At the LDA level, Fe1 Mn1 Ti2 (Pm-3m) (remark: doubtful) shows a total energy with respect to the Fm-3m-ordered phase of -0.186 meV per atom, a polycrystalline Poisson's ratio ν (Hill average) of 0.320, a polycrystalline longitudinal sound velocity of 6.918 km/s, a transverse sound velocity v<sub>t</sub> of the polycrystalline aggregate of 3.561 km/s and a Θ<sub>D</sub> (elastic) of 516.7 K.
According to MS0, VRu2Ga (P42/mmc) has a total energy with respect to the Fm-3m-ordered phase of 85.21 meV per atom.
According to PBEsol+SOC, Cr1 Fe1 Ta2 (P4<sub>2</sub>/mmc) (remark: doubtful: it includes the strain energy of another functional's geometry) has a total energy with respect to the Fm-3m-ordered phase of 14.54 meV per atom.
According to MACE-MPA-0 (machine-learned potential), Co2 Sc1 Sn1 (P4/mmm) (P4/mmm configuration, 67% heteroatomic pairs) has a total energy with respect to the Fm-3m-ordered phase of 114.6 meV per atom.
At the WC level, Al1 Ir2 Zn1 (Pm-3m) (remark: doubtful: it includes the strain energy of another functional's geometry) shows a total energy with respect to the Fm-3m-ordered phase of -5.015 meV per atom.
At the AM05 level, Mg1 Ni2 Zr1 (P4<sub>2</sub>/mmc) (remark: doubtful: it includes the strain energy of another functional's geometry) shows a total energy with respect to the Fm-3m-ordered phase of 68.00 meV per atom.
According to PET-OMAD-S (machine-learned potential), Au1 Ba2 O6 Y1 (P4/mmm) (P4/mmm configuration, 67% heteroatomic pairs) has a total energy with respect to the Fm-3m-ordered phase of 71.46 meV per atom.
According to r²SCAN, HfCo2Sn (P42/mmc) (remark: doubtful: it includes the strain energy of another functional's geometry) has a total energy with respect to the Fm-3m-ordered phase of 203.0 meV per atom.